4H-SiC [P63mc], Ge on Si's site next to interstitial H, on the quasi-cubic site of Si, net spin 1 μB at charge 0 and 0 μB at charge -1 by HSE06 + one-dimensional multiphonon theory (remark: one charge is never the lowest (negative U); the pair isn't bound at some charges; other routes probably dominate; such values missed their lab check badly, and real capture can be far faster) → direct MPE hole capture cross section at 300 K (initial charge -1) 1.3e-17 cm², direct MPE hole capture cross section at 150 K (initial charge -1) 2.1e-17 cm², direct MPE hole capture cross section at 450 K (initial charge -1) 1.1e-17 cm², hole capture coefficient C$_{p}$ at 300 K by direct multiphonon capture, initial charge state -1 1.1e-10 cm³/s, activation energy of the hole capture cross section near 300 K for charge state -1 -0.01 eV
θ-Al2O3 [C2/m], N on O's site, on the O site with 3 Al neighbours at a mean 1.79 Å, net spin 0 μB at charge +1 and 1 μB at charge 0 by DD-r2SCAN + one-dimensional multiphonon theory with HSE06 coupling (remark: a lower electronic state was found; near or past the s-wave limit, so it only shows fast capture; such values missed their lab check badly, and real capture can be far faster) → direct MPE hole capture cross section at 300 K (initial charge 0) 5.5e-14 cm²